First-principles data

PBE run on delafossite ScCuO2 in R-3m (remark: doubtful) finished: orientationally averaged effective hole mass (harmonic average) = 0.972 mₑ
r2SCAN run on zinc-blende CdS in F-43m finished: orientationally averaged effective hole mass (harmonic average) = 0.346 mₑ [expt.: CdS (P63mc): hole mass 0.8 m_e (300 K)]
PBEsol run on rock-salt SrTe in #225, under 0.5 GPa finished: orientationally averaged effective hole mass (harmonic average) = 0.326 mₑ, polycrystalline shear modulus in the Voigt-Reuss-Hill approximation = 22.64 GPa, Young's modulus (Voigt–Reuss–Hill average) = 56.71 GPa, c11 = 93.04 GPa, c12 = 10.80 GPa
LDA run on CaCN2 in #166, at the lattice parameters of CdCN2 finished: orientationally averaged effective hole mass (harmonic average) = 0.698 mₑ
GLLB-SC run on rutile SnO2 in #136, under 1.5 GPa finished: orientationally averaged effective hole mass (harmonic average) = 1.797 mₑ
PW91 run on wurtzite BeO in #186, under 12 GPa finished: orientationally averaged effective hole mass (harmonic average) = 1.052 mₑ
LDA run on zinc-blende SiGe in #216, under 1 GPa finished: orientationally averaged effective hole mass (harmonic average) = 0.167 mₑ
PBEsol run on 3R-LaCuO2 (remark: doubtful) finished: orientationally averaged effective hole mass (harmonic average) = 1.941 mₑ
LDA (VWN) run on cubic BAs finished: orientationally averaged effective hole mass (harmonic average) = 0.234 mₑ
vdW-DF-C09 run on zinc-blende ZnTe finished: orientationally averaged effective hole mass (harmonic average) = 0.183 mₑ [expt.: hole mass 0.6 m_e (zincblende)]
PBE run on CdI2-type ZnH2O2 (remark: doubtful) finished: orientationally averaged effective hole mass (harmonic average) = 1.245 mₑ
PBE run on rock-salt SrS finished: orientationally averaged effective hole mass (harmonic average) = 0.526 mₑ
r2SCAN run on AlBP2 in #115 finished: orientationally averaged effective hole mass (harmonic average) = 0.319 mₑ
PBEsol run on MgZnO2 in I41/amd (remark: doubtful) finished: orientationally averaged effective hole mass (harmonic average) = 0.821 mₑ
PBEsol run on tetragonal CsAuI3 perovskite in I4/mmm finished: orientationally averaged effective hole mass (harmonic average) = 0.149 mₑ, polycrystalline shear modulus in the Voigt-Reuss-Hill approximation = 6.00 GPa, Young's modulus (Voigt–Reuss–Hill average) = 15.88 GPa, c11 = 28.45 GPa, c12 = 18.51 GPa
GLLB-SC run on PbBrCl in P4/nmm finished: orientationally averaged effective hole mass (harmonic average) = 0.767 mₑ
PBEsol run on InBN2 in P-4m2 finished: orientationally averaged effective hole mass (harmonic average) = 0.294 mₑ, polycrystalline shear modulus in the Voigt-Reuss-Hill approximation = 113.6 GPa, Young's modulus (Voigt–Reuss–Hill average) = 290.7 GPa, c11 = 397.8 GPa, c12 = 73.34 GPa
LDA run on ScInAlN3 in #156 (remark: doubtful) finished: orientationally averaged effective hole mass (harmonic average) = 0.698 mₑ
LDA run on GaBP2 in #115 finished: orientationally averaged effective hole mass (harmonic average) = 0.240 mₑ
r2SCAN run on hexagonal Li3P in #194, +1.5% biaxial (11-20) strain at constant perpendicular cell length finished: orientationally averaged effective hole mass (harmonic average) = 0.627 mₑ
PBEsol run on C in #227, -1% equibiaxial strain in (001) finished: orientationally averaged effective hole mass (harmonic average) = 0.336 mₑ, E_strain = 4.342 meV per atom, average in-plane stress (σxx + σyy)/2 (tensile > 0) = -12.17 GPa [expt.: unstrained C (diamond, Fd-3m): hole mass 0.75 m_e (298 K)]
PBEsol run on InGaP2 in #156 finished: orientationally averaged effective hole mass (harmonic average) = 0.190 mₑ, polycrystalline shear modulus in the Voigt-Reuss-Hill approximation = 39.37 GPa, Young's modulus (Voigt–Reuss–Hill average) = 100.1 GPa, c11 = 126.9 GPa, c12 = 48.45 GPa
BLYP run on ScAlN2 in R3m, +1.6% uniaxial strain along [1-100], other dimensions held (remark: doubtful) finished: orientationally averaged effective hole mass (harmonic average) = 2.216 mₑ
r2SCAN run on rock-salt NaBr in Fm-3m, at 2 GPa finished: orientationally averaged effective hole mass (harmonic average) = 0.934 mₑ